Calculated properties

Q: What does PBEsol ΔSCF on r2SCAN+rVV10 geometries give for a surface Ni atom (bonded to 4 Si, and to I of the adsorbate; 0.2 Å above the adsorbate-free surface's top heavy atom; one of 2 alike) beside reacted HfI4 (split into HfI2 (on Ni and Si), I (on Ni) and I (on Si)) on bare NiSi(010), in the setting Pnma, whose b is the shortest axis (coverage 0.89 per nm²) (remark: its lab check passed, but had no case like this; the thin slab distorts; the surface is metastable, as it has a lower form; its calibration, in a metal, may not carry over; other products may be lower)?
A: The Ni 2p3/2 BE (vs. E_F, one-point calibration to experiment) is 852.86 eV.